{"formula": "interstitial-type H defect near the boundary of non-crystalline HfO2 on non-crystalline InGa3Zn2O8", "case": "3.8 Å inside a-HfO2 from interface 2, coordinated by 1 O (q = +1) or 3 Hf (q = -1), EF = EV of a-InGa3Zn2O8, H2 molecule reference", "xc": "HISS", "remark": "one site in one model; includes a wider rearrangement of the stack; not checked against measurements", "formation energy for a defect charge of -1 [eV]": 4.79}
{"formula": "SiClI(ads) on HfSi(210) (Si-term., b < c < a)", "xc": "optB88-vdW//rev-vdW-DF2", "remark": "the same calculation in rev-vdW-DF2 missed its lab check", "formation energy relative to HCl(g), SiH4(g), HI(g) and H2(g) [eV]": -3.08}
{"formula": "Ti(CH3CH(CH3)O)(CH3C(CH3)O) adsorbed on N/Ti-terminated TiN(100)", "xc": "optB88-vdW//rev-vdW-DF2", "remark": "the same calculation in rev-vdW-DF2 missed its lab check", "reaction energy to form it from solid titanium and gaseous CH4, H2O and H2 [eV]": 1.16}
{"formula": "RhCl(PF3) adsorbed on Si-terminated MnP-type RhSi(011) (axes b < a < c)", "xc": "rev-vdW-DF2", "remark": "this method missed its lab check", "ΔE_form, energy zero set by solid Rh and HCl, HF, PH3 and H2 gases [eV]": -3.79}
{"formula": "an O vacancy holding one H in amorphous In-Ga-Zn oxide (In:Ga:Zn = 10:1:1)", "case": "mean over sites, Fermi level at the conduction band minimum, against ½O2 and ½H2", "xc": "HISS", "remark": "a learned potential made the glass; not checked against measurements", "energy of formation for charge state +1 [eV]": 3.28}
{"formula": "CHCCH2O adsorbed on Co(0001)", "xc": "RPBE//rev-vdW-DF2", "remark": "the same calculation in rev-vdW-DF2 missed its lab check", "formation energy referenced to gas-phase CH4, H2O and H2 [eV]": 4.75}
{"formula": "adsorbed Al(CH3CH(CH2)CH3) fragment on the mixed Al–Ni-terminated (110) facet of NiAl", "xc": "optB88-vdW//rev-vdW-DF2", "remark": "the same calculation in rev-vdW-DF2 missed its lab check", "formation energy w.r.t. Al(s) + CH4(g) + H2(g) [eV]": 1.37}
{"formula": "CH on Al/Ir-terminated IrAl(110)", "xc": "RPBE//rev-vdW-DF2", "remark": "the same calculation in rev-vdW-DF2 missed its lab check", "E_form using CH4 gas and H2 gas as references [eV]": 1.75}